Simulation summary

Formula & System & Method & Remark & E_ads (negative for stable adsorption) [eV] \\
\hline
benzotriazole adsorbed on α-quartz SiO2(0001) with 9.7 geminal silanols per nm² & molecularly adsorbed at 0.70 per nm² & HSE06-D3//r2SCAN+rVV10 & the same calculation in r2SCAN+rVV10 missed its lab check & -0.80 \\
SiH4 on hydroxylated m-HfO2 (-111) with 2.3 on-top OH, 2.3 bridging OH and 2.3 co-adsorbed H2O molecules per nm² & molecularly adsorbed at 0.76 per nm² & RPA+rSE@PBEsol//r2SCAN+rVV10 & not checked against measurements & -0.39 \\
EtNH2 adsorbed on Si(100)-(2×1), with one Cl on each dimer atom & coverage 0.85 per nm², intact & RPBE-D3//r2SCAN+rVV10 & not checked against measurements & -0.24 \\